Simulation summary

## elementary step CHOH* → HCO* + H* on the N-terminated (10-11) surface of ε-phase TaN
r²SCAN+rVV10//rev-vdW-DF2 results
remark: the same calculation in rev-vdW-DF2 missed its lab check
activation barrier relative to the adsorbed reactant: 0.46 eV

## the reaction Ir(CH2CHCH2)2* → Ir(CH2CHCH2)(CH2CHCH)* + H* on Ir(100)
optB88-vdW//rev-vdW-DF2 results
remark: the same calculation in rev-vdW-DF2 missed its lab check
activation barrier relative to the adsorbed reactant: 0.45 eV